Formula  Space group  Method  Calculated band gap [eV]  experiment
Al3 Nb1 Pt1 Ti1  Amm2  HSEsol  0.00  -
Na4GaI5  C2/m  DFT-HSE06  3.82  -
Au1 Cr1 Se2  R3m  PBEsol+DMFT  0.47  -
Au2 B1 Ga1 S4  I-4  DFT-HSE06  1.63  -
Mg2Zn3O5  I-4m2  r²SCAN0  4.17  Zn0.6Mg0.4O (alloy, wurtzite, P63mc): optical gap = 4.35 eV (film, 298 K, direct-gap plot, excitonic edge, barrier layer, optical transmittance)
magnesium metastannate  P21/m  SOGGA11-X  5.26  MgSnO3 (phase not stated): optical gap = 3.38 eV (film, direct allowed, spray-deposited from 1:1 Mg:Sn solution, annealed at 500 C, Tauc plot)
Hf3 S6 Se1 Ta1 Te1  Cm  r²SCAN+D3(BJ)  0.00  -
Au3 Cd2 Si1  R-3m  rSCAN  0.00  -